Task: estimate the r²SCAN result for the gold silver bismuth selenide AuAgBiSe₃ in P2₁/m, No. 11.
Answer: density of states within about 0.4 eV of the Fermi level 0.398 states/eV per atom

Task: estimate the r2SCAN+SOC result for a Zn dopant on a Pt site in skutterudite ThPt₄Ge₁₂ (1 in 8).
Answer: density of states within about 0.4 eV of the Fermi level 0.374 states/eV per atom

Q: What does GGA-PBEsol give for intermetallic Mg₅YPt in Cmcm, No. 63?
A: The density of states within about 0.4 eV of the Fermi level is 0.484 states/eV per atom.

Task: estimate the r²SCAN result for intermetallic ZrTi₄Ir in C2/m, No. 12.
Answer: density of states within about 0.4 eV of the Fermi level 1.030 states/eV per atom

Q: What does r²SCAN give for a neutral Hf-on-Pd antisite defect (site 3 of 4) in intermetallic LaHf₂Pd₉ in P4/mmm, No. 123 (24-atom cell)?
A: The density of states within about 0.4 eV of the Fermi level is 0.407 states/eV per atom.

Q: What does GGA-PBEsol give for a Pt dopant on a Co site in ThCr2Si2-type LaCo₂Si₂ in I4/mmm, No. 139 (1 in 10)?
A: The density of states within about 0.4 eV of the Fermi level is 0.799 states/eV per atom.

Q: What does GGA-PBEsol give for an In dopant on a Zn site (site 2 of 2) in intermetallic ZrPd₅Zn₄ in P4/mmm, No. 123 (1 in 16)?
A: The density of states within about 0.4 eV of the Fermi level is 0.446 states/eV per atom.

Q: What does HSE give for a neutral Sc vacancy in scandium oxide Sc₆O in P3̄1m, No. 162 (28-atom cell)?
A: The density of states within about 0.4 eV of the Fermi level is 1.028 states/eV per atom.

Q: What does AM05 give for the neutral N interstitial in intermetallic Hf₂Ga₂Al in Fdd2, No. 43 (30-atom cell)?
A: The density of states within about 0.4 eV of the Fermi level is 0.405 states/eV per atom.

Q: What does BEEF-vdW give for ordered Mg₇In₀.₅Ga₀.₅ in P4/mmm, No. 123 (remark: doubtful)?
A: The density of states within about 0.4 eV of the Fermi level is 0.385 states/eV per atom.

Q: What does GGA-PBEsol give for a Hf dopant on a Nb site in niobium nitride Nb₄N₅ in I4/m, No. 87 (1 in 16)?
A: The density of states within about 0.4 eV of the Fermi level is 0.230 states/eV per atom.

Q: What does r2SCAN+D3(BJ)-ATM+SOC give for a neutral Hf-on-Sc antisite in ScHfMo4 in F-43m (24-atom cell)?
A: The density of states within about 0.4 eV of the Fermi level is 0.702 states/eV per atom.

Task: estimate the HSE result for a neutral Ge-on-Sn antisite defect (site 1 of 3) in barium gold tin germanide Ba₂Au₃Sn₄Ge in P4̄m2, No. 115 (30-atom cell).
Answer: density of states within about 0.4 eV of the Fermi level 0.328 states/eV per atom

Q: What does r²SCAN give for the ruthenium iridium oxide RuIrO₄ in Cmmm, No. 65?
A: The density of states within about 0.4 eV of the Fermi level is 0.457 states/eV per atom.

Task: estimate the r2SCAN+SOC result for a Pb dopant on an Ir site in intermetallic Nb₃Ir in Pm3̄n, No. 223 (1 in 8).
Answer: density of states within about 0.4 eV of the Fermi level 0.765 states/eV per atom

Q: What does DFT-LDA give for the neutral N interstitial in intermetallic Sc₂Cu₂Bi in P4/mbm, No. 127 (30-atom cell)?
A: The density of states within about 0.4 eV of the Fermi level is 0.536 states/eV per atom.

Q: What does GGA-PBEsol give for HfZrCS in P6₃mc, No. 186?
A: The density of states within about 0.4 eV of the Fermi level is 0.210 states/eV per atom.

Q: What does r²SCAN give for a neutral Ge vacancy in VWGeSi3 in Amm2 (36-atom cell)?
A: The density of states within about 0.4 eV of the Fermi level is 0.413 states/eV per atom.

Task: estimate the DFT-LDA result for intermetallic CaIn₂Ga₂ in I4/mmm, No. 139.
Answer: density of states within about 0.4 eV of the Fermi level 0.312 states/eV per atom

Q: What does HSE06+D3(BJ) give for B substituting for Se in a sheet of Pd2Te2SeS (1 in 4)?
A: The density of states within about 0.4 eV of the Fermi level is 0.310 states/eV per atom.

Task: estimate the r2SCAN+SOC result for the hafnium tantalum gallium silicide Hf₄Ta₄Ga₃Si in P2, No. 3.
Answer: density of states within about 0.4 eV of the Fermi level 0.439 states/eV per atom

Q: What does DFT-LDA give for Pt substituting for Si in CsCl-type RuSi in Pm-3m (1 in 16)?
A: The density of states within about 0.4 eV of the Fermi level is 0.269 states/eV per atom.

Task: estimate the rVV10 result for SnPt4Se10 in P-3m1.
Answer: density of states within about 0.4 eV of the Fermi level 0.267 states/eV per atom

Q: What does HSE give for a Zn dopant on an Al site in manganese aluminum germanide Mn₄AlGe in Pmc2₁, No. 26 (1 in 4)?
A: The density of states within about 0.4 eV of the Fermi level is 0.355 states/eV per atom, the spin polarisation near the Fermi level is -28.00 %, the net spin moment of the cell is 64.58 μB and the largest spin moment on one atom is 4.230 μB.